Calculated properties

We ran r²SCAN on carborundum (SiC) (space group No. 186) (wurtzite, (101̄0)[1̄21̄0] shear, all other stress components relaxed) and found that its interatomic distance of the most elongated Si-C neighbor pair at 0% applied shear strain is 1.882 Å, its interatomic distance of the most elongated Si-C neighbor pair at 1.4% applied shear strain is 1.887 Å, its interatomic distance of the most elongated Si-C neighbor pair at 3.5% applied shear strain is 1.895 Å, its interatomic distance of the most elongated Si-C neighbor pair at 7% applied shear strain is 1.908 Å, its interatomic distance of the most elongated Si-C neighbor pair at 10.5% applied shear strain is 1.922 Å and its interatomic distance of the most elongated Si-C neighbor pair at 14% applied shear strain is 1.936 Å.
We ran r²SCAN on the (111) surface of Cu3Pd (space group Pm-3m) (L12 structure, 17.0 Å slab, relaxed in the 1×1 cell, cut between atomic planes 2.12 Å apart, with Cu and Pd outermost on both sides, for the Pd atom 2.14 Å below the outermost atom) and found that its out-of-plane displacement Δz from the bulk site (positive outward) is 0.00 Å, its in-plane displacement from the bulk position is 0.00 Å, its Bader effective charge Q is -0.36 e and its nearest Pd–Cu separation is 2.58 Å.
When the band of the Ge-H stretch of GeH bonded to three Ge (4 modes per cell) at the reacting site after the step Ge-H* + Hf(NMe2)4 → Ge-Hf(NMe2)3* + HNMe2 on Ge(111) with each topmost Ge atom capped by a single H (1.2 nm² surface cell) is calculated with r²SCAN+rVV10 (remark: the product may have lower forms), the d_avg of the bonds involved in the stretching mode is 1.549 Å and the Cartesian interatomic force constant along the bond is 14.3 eV/Å².
When the reaction BH3 → BH2* + H* (dissociative adsorption) on bare cubic TaN(100), distorted (1.54 nm² cell) is calculated with rev-vdW-DF2//r²SCAN+rVV10 (remark: not checked against measurements; a structure isn't fully relaxed; its electronic state is in doubt; the ideal slab's distortion is peculiar to this cell), the reaction energy ΔE, separated reactants → product is -1.77 eV.
We ran HISS on Ta on Hf's site in HfZrO4 (space group Pc) (net spin 1 μB at charge 0 and 2 μB at charge -1) (remark: such values missed their lab check) and found that its lattice relaxation energy in charge state 0, starting from the relaxed structure of charge state -1 is 0.95 eV, its HR factor, q = 0, starting at the q = -1 geometry is 16, its effective mode energy in charge state 0, one-dimensional 0/-1 configuration coordinate is 55 meV, its lattice relaxation energy in charge state -1, starting from the relaxed structure of charge state 0 is 0.87 eV, its HR factor, q = -1, starting at the q = 0 geometry is 15 and its effective mode energy in charge state -1, one-dimensional 0/-1 configuration coordinate is 52 meV.
We ran HISS on the C interstitial near the Al₂O₃/4H-SiC(0001) interface (amorphous Al₂O₃ on 4H-SiC(0001̄) (C face), interface no. 2, 4.4 Å from the interface into the Al₂O₃, coordinated by 1 Al + 2 O at q = +2 and by 3 Al + 1 O at q = -2) (remark: one site in one model; includes a wider rearrangement of the stack; the defect moves or rebonds away from this site; the same calculation in HSE06 missed its lab check) and found that its Hubbard U of the defect level, U_eff, with q = -1 as the middle charge state is 0.69 eV.
When Re replacing Mg in magnesia (MgO) (net magnetization 2 μB (q = +3), 3 μB (q = +2)) is calculated with HISS (remark: the carrier changes its orbital on the way; such barriers missed their lab check, and real ones can be far lower), the Marcus-theory energy barrier to hole capture, initial charge +2 is 0.01 eV.
We ran r²SCAN on interstitial C in beta-Ga2O3 (space group C2/m) (remark: the spin is unsure; a lower state may be missing) and found that its unpaired-spin count for q = +4 is 0.0, its unpaired-spin count for q = +2 is 0.0, its unpaired-spin count for q = 0 is 0.0, its unpaired-spin count for q = -1 is 1, its unpaired-spin count for q = -2 is 0.0 and its on-site magnetic moment of C in the -1 charge state, integrated over the PAW sphere is 0.24 μ_B.
We ran RPBE//r²SCAN+rVV10 on the etch step *Ta + *F → TaF(g) (the Ta is an adatom, and takes F from the terrace) on Ta(110) with a terrace F density of 0.8 per nm² (1.23 nm² supercell) (remark: not checked against measurements; its electronic state is in doubt) and found that its net reaction energy after product desorption is 5.13 eV and its product desorption energy is 5.23 eV.
We ran ωB97X-V on the transition state for the gas-phase ligand-exchange reaction WH₃(O)F + SiH₄ → WH₄(O) + SiH₃F (on the singlet potential energy surface) and found that its W-F distance (breaking bond) is 2.10 Å, its Mayer bond order (MBO) of the W–F bond being broken is 0.39, its Si-H distance (breaking bond) is 1.74 Å, its Mayer bond order (MBO) of the Si–H bond being broken is 0.45, its incipient W–H bond distance is 1.83 Å and its W–H Mayer bond order (forming bond) is 0.49.
We ran r²SCAN on an O atom (bonded to 2 Ga and 1 Zn; 2.94 Å from the defect) at an O vacancy holding one H (charge -1; as H on metal; the missing O was bonded to 3 In and 1 Ga; nearest metals Ga at 2.0 Å, In at 2.3 Å, In at 2.3 Å, In at 2.4 Å and Ga at 2.8 Å) in amorphous In-Ga-Zn-O (In:Ga:Zn = 2:3:1) (remark: such values missed their lab check; a learned potential made the glass; it may ionize in a larger cell; metals trap two of the electrons, and in HSE06 such forms are almost never as stable as charge +1; includes a lasting rearrangement of the glass) and found that its electric quadrupole coupling constant C_Q of the O-17 nucleus is 5.78 MHz and its ηQ is 0.48.
We ran r²SCAN-D4/SMD//B3LYP-D4 on the cleavage of the Ge–Ge bond in Ge(GeH₃)(OH)F-GeH₃ (Ge cluster model) by F⁻ in aqueous solution (associative attack at 1 molar etchant, with 3 more water molecules included explicitly) (remark: this method missed its lab check; ωB97M-V's barriers for Ge and SiGe are far above those from measured etch rates) and found that its overall free-energy barrier ΔG‡ (25 °C, largest climb from the reactants or any earlier minimum) is 122.4 kJ mol⁻¹ and its log10 of the per-bond transition state theory rate in s⁻¹ at 25 °C in 1 M etchant is -8.7.
When a defect pair of Te replacing Sb and a Ga-on-Sb antisite in gallium(III) antimonide (GaSb) (charge -1, atom: Te with 4 Ga at 2.73 to 2.85 Å, part of the defect) is calculated with PBEsol ΔSCF on r²SCAN geometries (remark: such values missed their lab check, which had only other elements; one k-point can split like atoms by about 0.3 eV; less sure, as charge may have moved towards the hole), the Te 3d binding energy minus that of tellurium substituting for antimony in charge state +1 is -0.44 eV.
When an O atom (bonded to 1 Ga and 2 Zn; 2.78 Å from the defect) at interstitial H (charge -1; as H on metal; nearest metals Zn at 1.7 Å, Zn at 1.8 Å, Zn at 2.3 Å, Zn at 2.4 Å and Zn at 2.7 Å) in amorphous ternary oxide containing gallium and zinc in a mole ratio of 1 to 1 is calculated with LAK on r²SCAN geometries (remark: such values missed their lab check; a learned potential made the glass; usually not the lowest form at this charge; includes a lasting rearrangement of the glass), the electric quadrupole coupling constant C_Q of the O-17 nucleus is 4.68 MHz.
We ran transition-state theory with Eckart tunneling on ωB97M-V//ωB97X-D3(BJ) on the gas-phase silylation reaction NbCl₅ + Si₂Cl₆ → Nb(SiCl₃)Cl₄ + SiCl₄ (remark: not checked against measurements) and found that its log₁₀[k∞(100 °C)/(cm³ molec⁻¹ s⁻¹)] is -39.7, its log₁₀[k∞(200 °C)/(cm³ molec⁻¹ s⁻¹)] is -34.6, its log₁₀[k∞(300 °C)/(cm³ molec⁻¹ s⁻¹)] is -31.3 and its log₁₀[k∞(400 °C)/(cm³ molec⁻¹ s⁻¹)] is -28.9.
When an O vacancy near the interface of nitrided SiO2 on 4H-SiC(11-20) (d = 4.6 Å from interface 1 into a-SiO₂, local coordination 2 × Si) is calculated with TASK (remark: one site in one model; a metastable level in HSE06; the same calculation in HSE06 missed its lab check), the Et − Ev (+2/+1), 4H-SiC is 0.44 eV.
We ran G0W0@ωB97X-D3(BJ)//ωB97X-D3(BJ) on gaseous Hf(NMe2)2(OMe) (name: bis(dimethylamido)(methoxo)hafnium) (remark: not checked against measurements) and found that its binding energy of occupied level 1, counted from the highest, with levels of like energy grouped is 5.7 eV, its binding energy of occupied level 2, counted from the highest, with levels of like energy grouped is 8.2 eV, its binding energy of occupied level 3, counted from the highest, with levels of like energy grouped is 8.5 eV, its binding energy of occupied level 4, counted from the highest, with levels of like energy grouped is 10.2 eV, its binding energy of occupied level 5, counted from the highest, with levels of like energy grouped is 10.6 eV and its binding energy of occupied level 6, counted from the highest, with levels of like energy grouped is 11.3 eV.
When the transition state of the gas-phase protolysis SiHCl2OCH3 + CH3OH → SiHCl(OCH3)2 + HCl (singlet path) is calculated with ωB97X-D3(BJ), the imaginary frequency ν‡ (absolute value) is 125 cm⁻¹ and the Hirshfeld charge of the first reactant fragment is -0.26 e.
When the aqueous Hf(OH)₃-OHf(OH)₃ + HF reaction (Hf–O cleavage, HfO₂ cluster model) (6 added explicit waters, c(etchant) = 1 mol/L, via initial addition of the new group to the metal) is calculated with ωB97M-V/SMD//B3LYP-D4 (remark: this method missed its lab check; the change with temperature is unreliable; the metal has fewer neighbors than in many solids, so may react far more easily than its film; the metal may hold too few waters; ωB97M-V's barriers on metals are below measured ones; forms with a further bridge, which can be much lower, were left out), the overall free-energy barrier ΔG‡ (80 °C, largest climb from the reactants or any earlier minimum) is 52.7 kJ mol⁻¹ and the log10 of the per-bond transition state theory rate in s⁻¹ at 80 °C in 1 M etchant is 5.1.
We ran RPBE//rev-vdW-DF2 on the reaction HfHCpN* → HfHN* + (Cp)* on Hf/N-terminated HfN(100) (remark: DFT didn't follow the whole path) and found that its Ea from the adsorbed reactant is 1.65 eV.
When Zn₂SnO₄ (P₄₁₂₂) with Zr/(Zr+Sn) = 6.25% (7.7×10²⁰ cm⁻³) (periodic array of neutral dopants, at the undoped r2SCAN lattice, site symmetry 2) is calculated with r²SCAN (remark: not checked against measurements), the avg. NN bond length at the Zr atom is 2.109 Å, the shortest Zr nearest-neighbor distance is 2.023 Å, the largest distance from Zr to a nearest neighbor is 2.198 Å, the deviation of the zirconium position from the ideal site is 0.09 Å and the ⟨dNN⟩ of the replaced atom in the pure host is 2.076 Å.
When a defect pair of a Zn vacancy and a Ga-on-Zn antisite in indium gallium zinc oxide (InGaZnO₄) (space group No. 10) (cation-ordered structure, total magnetic moment 1 μB for q = +2 and 0 μB for q = +1) is calculated with HISS (remark: one charge is never the lowest (negative U); such barriers missed their lab check, and real ones can be far lower), the Eb,n (classical, CC diagram, q = +2 before capture) is 0.09 eV, the Marcus electron-capture barrier, q = +2 is 0.10 eV, the classical thermal barrier for hole capture from the 1D configuration-coordinate model, starting charge state +1 is 0.00 eV and the Marcus-theory energy barrier to hole capture, initial charge +1 is 0.00 eV.
When an ordered monolayer of the carboxylic acid C3H6O2 (R-COOH → RCOO* + ½ H2, R = ethyl) on pristine (111) facet of Pt (surface density 4.28 molecules per nm², 2 in each cell) is calculated with rev-vdW-DF2 (remark: this kind of calculation missed its lab check), the molecular layer thickness, taken as the vertical distance from the uncoated surface's top atom to the layer's top atom, H not counted is 4.2 Å.
We ran r²SCAN on an O atom (bonded to 2 In and 2 Zn; 2.97 Å from the defect) at interstitial H (charge -1; as H on metal; nearest metals Zn at 1.6 Å, Zn at 1.7 Å, In at 2.9 Å, In at 3.3 Å and Zn at 3.6 Å) in amorphous ternary oxide containing indium and zinc in a mole ratio of 2 to 1 (remark: such values missed their lab check; a learned potential made the glass; usually not the lowest form at this charge; includes a lasting rearrangement of the glass) and found that its electric quadrupole coupling constant C_Q of the O-17 nucleus is 1.67 MHz and its ηQ is 0.23.